Computed values

DFT (r2SCAN) predicts that Hf3Pd2CuAl3 (P-62m) has a 5d orbital population per Hf atom (occupied states) of 3.0, a Hf 5d-band center vs. EF (occupied states) of -2.75 eV, a 4d orbital population per Pd atom (occupied states) of 9.1, a Pd 4d-band center vs. EF (occupied states) of -4.41 eV, a 3d orbital population per Cu atom (occupied states) of 9.6 and a Cu 3d-band center vs. EF (occupied states) of -4.31 eV.

DFT (r2SCAN) gives the 193Ir Mössbauer effect in Ir₆ScZr (P4/mmm, no. 123) a mean IS (vs. metallic Ir) of 0.64 mm/s.

DFT (r2SCAN) gives AlNbPtTi (Pmmm, no. 47) a V/N of 15.9 A^3/atom.

DFT (r2SCAN) predicts that Sc6C2O2N (C2/m) has a calculated energy gap of 0.00 eV.

hybrid DFT (HSE06) gives C₁₀H₆O₂S₂ (P2₁/c, no. 14) a calculated energy gap of 2.81 eV.

DFT (r2SCAN) gives Sc3Cu2Zn3 (P-62m) a V/N of 17.1 A^3/atom.

DFT (r2SCAN) gives Mg₂RhSc (P4mm, no. 99) a Sc 3d PDOS at EF (states/eV/Sc atom) of 0.66 and a Rh 4d PDOS at EF (states/eV/Rh atom) of 0.36.

DFT (r2SCAN) predicts that Ge₆Ir₇Mg₄ (Im3̄m, no. 229) has an interband part of Im ε(ω) at a photon energy of 0.5 eV of 36, an interband part of Im ε(ω) at a photon energy of 0.75 eV of 21, an interband part of Im ε(ω) at a photon energy of 1 eV of 17, an interband part of Im ε(ω) at a photon energy of 1.25 eV of 14, an interband part of Im ε(ω) at a photon energy of 1.5 eV of 11 and an interband part of Im ε(ω) at a photon energy of 2 eV of 15.

r²SCAN+rVV10 gives BaMg₂P₂ (P3̄m1, no. 164) an average QTAIM atomic volume of Ba of 27.3 Å³, an average QTAIM atomic volume of Mg of 6.8 Å³ and an average QTAIM atomic volume of P of 41.8 Å³.

DFT (r2SCAN) predicts that CoSc₃Si₃ (C2/m, no. 12) (remark: metallic, and in good metals electrons carry most of the heat) has a Pugh ratio (K/G) of 1.42, a speed of sound (longitudinal) of 7.57 km/s, a transverse wave speed cT of 4.56 km/s, a Debye velocity of 5.05 km/s, a θD of 589 K and a minimum phonon thermal conductivity of 1.4 W m⁻¹ K⁻¹.

DFT (r2SCAN) gives Au5Zn4Bi (P4/mmm) a density of states at the Fermi level of 0.25 per eV per atom.

r²SCAN+rVV10 predicts that Br₅ClSr₃ (P2/m, no. 10) has an electron DOS mass mde of 0.38 m_0, a 300 K effective density of conduction-band states NC of 5.9e+18 cm⁻³, an energy difference between the first and second conduction bands of 0.27 eV, an effective hole mass of 2.4 m_0, a hole DOS effective mass of 2.2 m_0 and an effective valence band density of states (300 K) of 8.3e+19 cm⁻³.

DFT (r2SCAN) gives Al₂Mg₉Sr (I4₁/amd, no. 141) a V/N of 23.8 A^3/atom.

DFT (r2SCAN) predicts that B₄CeRe (Pbam, no. 55) has a calculated energy gap of 0.00 eV.

DFT (r2SCAN) gives Ba3LaHf2O9 (P-3m1) an average QTAIM atomic volume of Ba of 24.3 Å³, an average QTAIM atomic volume of La of 17.1 Å³, an average QTAIM atomic volume of Hf of 9.8 Å³ and an average QTAIM atomic volume of O of 14.9 Å³.

DFT (r2SCAN) gives V8Cr2Mn (C2/m) a 3d orbital population per V atom (occupied states) of 4.0, a V 3d-band center vs. EF (occupied states) of -1.59 eV, a 3d orbital population per Cr atom (occupied states) of 5.3, a Cr 3d-band center vs. EF (occupied states) of -1.61 eV, a 3d orbital population per Mn atom (occupied states) of 5.9 and a Mn 3d-band center vs. EF (occupied states) of -1.89 eV.